First-principles data

At the PBEsol level, CsLuCl2Br2 in R3m (at 0.5 GPa) shows a hole effective mass (harmonic mean over directions) of 1.735 m₀.
At the SG4 level, rubidium strontium tin selenide (Rb$_2$SrSn$_2$Se$_4$) in #12 (remark: doubtful) shows a hole effective mass (harmonic mean over directions) of 0.557 m₀.
At the r2SCAN level, PbTeO$_3$ in #14 shows a hole effective mass (harmonic mean over directions) of 1.423 m₀.
At the PBEsol level, KBaBi in F-43m (remark: doubtful) shows a hole effective mass (harmonic mean over directions) of 0.983 m₀.
According to r2SCAN, Al$_2$SSe$_2$ in #9 (ε_[001] = +1%, uniaxial) has a hole effective mass (harmonic mean over directions) of 1.708 m₀, a total energy per atom referenced to zero strain of 0.547 meV/atom and an axial stress under uniaxial loading (tensile positive) of 0.744 GPa.
According to r²SCAN+rVV10, C$_2$N$_4$O$_4$S$_3$ in #15 has a hole effective mass (harmonic mean over directions) of 3.437 m₀.
According to HSE06+D3(BJ), C$_{12}$H$_4$Cl$_4$S$_4$ in #14 (external pressure of 1 GPa) (remark: doubtful) has a hole effective mass (harmonic mean over directions) of 4.268 m₀.
At the r2SCAN level, Ag2ZnSiO4 in Pc (+1.6% biaxial strain in the (001) plane, other dimensions held) (remark: doubtful) shows a hole effective mass (harmonic mean over directions) of 3.407 m₀.
At the r2SCAN level, CdSiN$_2$ in #122 (+2.4% biaxial strain in (001), no Poisson relaxation) (remark: doubtful) shows a hole effective mass (harmonic mean over directions) of 1.080 m₀.
According to r²SCAN+rVV10, PdGeS$_2$Se in #12 (ε$_{biax}$ = +1.5% in the (010) plane) has a hole effective mass (harmonic mean over directions) of 1.383 m₀, a total energy per atom referenced to zero strain of 1.035 meV/atom and a mean in-plane normal stress in the tension-positive convention of 0.593 GPa.
At the WC level, CsRbK$_2$Sr$_4$Bi$_4$ in #107 shows a hole effective mass (harmonic mean over directions) of 0.728 m₀ and a median photon energy hν for optical transitions of 2.863 eV.
At the HSE06+D3 level, C5FeO5 in C2/c (at 1 GPa) (remark: doubtful) shows a hole effective mass (harmonic mean over directions) of 5.709 m₀.
At the PBEsol level, SrCuSeF in #129 (ε$_{biax}$ = -1.5% in the (001) plane) (remark: doubtful) shows a hole effective mass (harmonic mean over directions) of 0.597 m₀.
At the GLLB-SC level, hexagonal Y$_2$O$_3$ in #164 (ε_[11-20] = -3%, uniaxial) shows a hole effective mass (harmonic mean over directions) of 1.118 m₀.
According to vdW-DF-C09, InAl$_2$B$_2$Sb$_4$As in #44 has a hole effective mass (harmonic mean over directions) of 0.153 m₀.
At the r²SCAN+D3(BJ) level, Xe in #229 (applied [001]–[110] shear of +3.6%) (remark: doubtful) shows a hole effective mass (harmonic mean over directions) of 1.567 m₀.
According to PBEsol, indium gallium aluminum arsenide (In$_2$Ga$_3$AlAs$_6$) in #21 (ε$_{biax}$ = -1.5% in the (001) plane) (remark: doubtful: the gap is so narrow that the bands may be inverted) has a hole effective mass (harmonic mean over directions) of 0.060 m₀.
At the PBEsol level, Na$_2$SiSe$_3$ in #36 (ε$_{biax}$ = +0.5% in the (001) plane) shows a hole effective mass (harmonic mean over directions) of 0.986 m₀, a total energy per atom referenced to zero strain of 0.142 meV/atom and a mean in-plane normal stress in the tension-positive convention of 0.279 GPa.
According to HLE17, K$_3$Na$_2$AuO$_2$Te in #115 has a hole effective mass (harmonic mean over directions) of 1.441 m₀.
At the PBEsol level, lead zirconium titanium oxide (Pb$_3$ZrTi$_2$O$_9$) in #65 (external pressure of 6 GPa) shows a hole effective mass (harmonic mean over directions) of 0.429 m₀.
According to r²SCAN+D3(BJ), demicheleite-(Br) (BiSBr) in #62 has a hole effective mass (harmonic mean over directions) of 0.930 m₀.
According to LDA, BeCu$_2$GeS$_4$ in #40 has a hole effective mass (harmonic mean over directions) of 0.383 m₀ and a ΔE relative to the I-4 configuration of 30.24 meV/atom.
According to PBEsol, PbMg$_7$S$_6$Se$_2$ in #156 (remark: doubtful) has a hole effective mass (harmonic mean over directions) of 3.898 m₀.
At the TASK level, Sr2Ta2O7 in Cmc21 (remark: doubtful) shows a hole effective mass (harmonic mean over directions) of 1.848 m₀.